{"compound": "elementary step SiHCl* + * → SiCl* + H* on Mo(321)", "method": "RPBE//rev-vdW-DF2", "activation energy from the adsorbed reactant [eV]": 0.01}
{"compound": "InGaZnO4 quenched into the amorphous state at 3 K ps⁻¹", "system": "O atom (bonded to 1 Ga and 3 Zn; 3.89 Å from the defect) at an O vacancy (charge +2; the missing O was bonded to 2 In and 1 Zn; nearest metals In at 2.2 Å, Zn at 2.5 Å, Ga at 2.9 Å, In at 3.4 Å and Zn at 3.5 Å)", "method": "LAK on r2SCAN geometries", "remark": "such values missed their lab check; a learned potential made the glass", "¹⁷O NMR quadrupolar coupling parameter C_Q [MHz]": -3.14}
{"compound": "gas-phase dissociative ionization e⁻ + WO2Me2 → WO2Me⁺ + CH3 + 2 e⁻", "method": "CCSD(T)//ωB97X-D3(BJ)", "remark": "not checked against measurements; some of this molecule's thresholds have a large triples correction", "thermochemical threshold at 0 K [eV]": 12.02}
{"compound": "gaseous Ti(vinyl)4⁺", "system": "doublet, rearranged, cation of: tetravinyltitanium", "method": "ωB97X-D3(BJ)", "Ti partial atomic charge (Hirshfeld) [e]": 0.39, "Hirshfeld spin density on Ti": 0.73}
{"compound": "bare TiN(100)", "system": "reaction Hf(NMe2)4 → C8H23HfN4* + H* (by C-H scission, on the surface's metal atoms; Hf(NMe2)4 = tetrakis(dimethylamido)hafnium) at a full inhibitor layer of pyridine (bound by pyridine → C5H4N* + ½ H2; 4.5 per nm²), less one molecule per cell,, 1.78 nm² cell", "method": "r2SCAN+rVV10", "remark": "not checked against measurements", "energy of the adsorbed products relative to the separated reactants [eV]": 1.38}
{"compound": "Ir", "space_group": "Fm-3m, cubic", "system": "P interstitial, lowest-energy site, P coordinated by 6 Ir", "method": "r2SCAN meta-GGA", "minimum P-Ir distance [Å]": 2.17, "P offset from the nearest ideal Ir position [Å]": 1.93}
{"compound": "regular Si-N bond near the interface of nitrided SiO2 on Si(001)", "system": "1.5 Å into the amorphous SiO2 from interface 1, total charge 0, reaction: Si-N + H2 → Si-H + H-N", "method": "r2SCAN+rVV10", "remark": "one path at one site in one model; may include a change elsewhere in the stack; not checked against measurements", "reverse barrier [eV]": 1.76}
{"compound": "SiO2 glass of ordinary density modelled by the bond-switching method", "system": "one triplet O2 molecule, at one cell's bottleneck, in a ring of 7 Si and 7 O atoms, centred 2.36 Å from the nearest atom of the undisturbed glass, closest contact O to O 2.48 Å, at the transition state", "method": "r2SCAN+rVV10", "remark": "the glass is a bond-switching model; the search can miss sites where the gas takes an electron or reacts", "net AIM charge on the molecule [e]": -0.05, "spin population on the molecule normalised to that of the free molecule": 0.98, "molecular bond length [Å]": 1.227, "largest shift in position of a host atom [Å]": 0.40, "glass strain energy [eV]": 0.34}
{"compound": "SiH2I bound to the Si-terminated (210) face of TiSi (unit cell with b < c < a)", "method": "r2SCAN+rVV10//rev-vdW-DF2", "remark": "the same calculation in rev-vdW-DF2 missed its lab check; some starts fell apart, so it may be short-lived", "formation energy referenced to gas-phase SiH4, HI and H2 [eV]": -2.15}
{"compound": "atomic nitrogen adsorbed as a layer on Cu(111)", "system": "surface cell area 0.9 nm²", "method": "RPBE//rev-vdW-DF2", "remark": "the surface itself rearranges", "average formation energy per adsorbate at a coverage of 4.4 nm⁻², relative to gas-phase N2 [eV]": 1.52, "average formation energy per adsorbate at a coverage of 6.7 nm⁻², relative to gas-phase N2 [eV]": 1.46}
{"compound": "the gas-phase ion-pair formation e⁻ + ZnMe(OSiMe3) → Zn(OSiMe3)⁺ (rearranged) + CH3⁻ + e⁻", "method": "r2SCAN-D4//ωB97X-D3(BJ)", "remark": "not checked against measurements", "thermochemical threshold at 0 K [eV]": 9.33}
{"compound": "reaction Al(acac)(CH3)* → Al(CH3)* + acac* on Al-terminated RuAl(100)", "system": "acac: acetylacetonate", "method": "r2SCAN+rVV10//rev-vdW-DF2", "remark": "the same calculation in rev-vdW-DF2 missed its lab check", "activation energy from the adsorbed reactant [eV]": 2.51}
{"compound": "Si(100)-(2×1), with one H on each dimer atom", "system": "etch step (*Si)2(*SiH)SiH + HCl(g) → (*Si)2SiHCl + *SiH2 (HCl breaking the Si-Si dimer bond), 1.18 nm² cell", "method": "r2SCAN+rVV10", "remark": "not checked against measurements", "adsorption energy E_ads prior to reaction, with negative values for exothermic adsorption [eV]": -0.13, "reaction energy ΔEr from the isolated reactants to the product [eV]": -0.94}
{"compound": "interstitial O in a stack of orthorhombic Hf0.5Zr0.5O2 between TiN(111) electrodes with 5.6 more O per nm²", "system": "N = 6.3×10¹³ cm⁻², 1.5 Å from the electrode's outermost plane at interface 2", "method": "r2SCAN meta-GGA", "remark": "one site in one model; the defect moves or rebonds away from this site; not checked against measurements", "E^f at EF of the metal electrode, vs. O2 molecules [eV]": -3.83}
{"compound": "reaction Pt(CH2)(CH3)2(Cp)* → Pt(CH3)2(Cp)* + CH2* on Si-terminated PtSi(011) (axes b < a < c)", "method": "RPBE//rev-vdW-DF2", "activation energy from the adsorbed reactant [eV]": 1.12}
{"compound": "amorphous indium-zinc oxide (1:3 In:Zn)", "system": "O atom (bonded to 1 In and 3 Zn; 2.22 Å from the defect) at interstitial H (charge +1; as a hydroxyl; nearest metals Zn at 2.3 Å, Zn at 2.4 Å, Zn at 2.5 Å, Zn at 2.6 Å and Zn at 2.7 Å)", "method": "LAK on r2SCAN geometries", "remark": "such values missed their lab check; a learned potential made the glass; the sign means little, as η is near 1", "¹⁷O NMR quadrupolar coupling parameter C_Q [MHz]": -3.28}